At the DD-PBE0 on HSE06 geometries level, the Al_Ti-V_O associate in tetragonal TiSrO3 [I4/mcm] (charge +2, spin 1/2, on the O site with 4 Sr and 2 Ti at a mean 2.49 Å, about C1 symmetry, nucleus: Sr with 11 O at 2.64 to 2.80 Å, 2.67 Å from the atom with the most spin) (remark: some of the distortion may be the host's own; the isotropic part lacks core polarization) shows a strontium-87 Fermi-contact hyperfine coupling of 5.37 MHz and a ⁸⁷Sr anisotropic hyperfine coupling b (A∥ = a + 2b) of 0.38 MHz.